At the r2SCAN+D3(BJ) level, an atomically thin sheet of α-platinum(IV) oxide in P-3m1, #164 (2 layers) shows an E_vac − E_CBM of 5.46 eV.
According to optB88-vdW, a sheet of SnPtS2Se2 in Pm (1 layer) (remark: doubtful) has an E_vac − E_CBM of 4.80 eV.
According to HSE06@PBE, a (11-20) thin film of AlBN2 (about 9 Å thick ({110} on the underlying cubic axes), with Sb for the outermost N) has an E_vac − E_CBM of 3.45 eV.
At the AM05 level, the (11-20) surface plane of In3PAs2 in P3m1, #156 (4.3 Å film) shows an E_vac − E_CBM of 3.38 eV.
At the PBE level, the (11-20) surface plane of InAlPAs in R3m, #160 (10.3 Å film) shows an E_vac − E_CBM of 4.24 eV.
According to rev-vdW-DF2, a (11-20) thin film of GeTe (germanium monotelluride) (about 8 Å thick, with Pb for the outermost Ge) has an E_vac − E_CBM of 3.88 eV.
According to LDA, an atomically thin sheet of CdHgCl4 in C2/m, #12 (1 layer) has an E_vac − E_CBM of 5.13 eV.
At the PBEsol level, the (11-20) surface plane of MgCdSSe in R3m, #160 (8.3 Å film) shows an E_vac − E_CBM of 4.01 eV.
According to r2SCAN+D3(BJ), an atomically thin sheet of Zn2PI in R3m, #160 (4 layers) (remark: doubtful) has an E_vac − E_CBM of 2.65 eV.
According to TPSS, the (11-20) surface plane of wurtzite boron nitride (12.7 Å film) has an E_vac − E_CBM of 2.50 eV. When BN (cubic, F-43m) is measured, the electron affinity is -0.3 eV.
At the LDA level, the (10-10) surface of wurtzite CdS in P63mc (7.1 Å film) shows an E_vac − E_CBM of 4.69 eV. Measurements on CdS (P63mc) find an electron affinity of 4.5 eV.
At the PBE level, the (010) surface of Sb4S3Te3 in C2/m (8.2 Å film) shows an E_vac − E_CBM of 3.88 eV.
At the revPBE+D3(BJ) level, the (11-20) surface plane of In3GaN3As in P3m1, #156 (3.6 Å film) shows an E_vac − E_CBM of 3.82 eV.
At the r2SCAN level, the (010) surface of orthorhombic CaCl2 in Pnnm (6.5 Å film) shows an E_vac − E_CBM of 2.04 eV.
At the PBE+D2 level, an atomically thin sheet of InGaS2 in R3m, #160 (1 layer) (remark: doubtful) shows an E_vac − E_CBM of 4.23 eV.
According to PBE, a sheet of Bi3SbTe6 has an E_vac − E_CBM of 4.28 eV.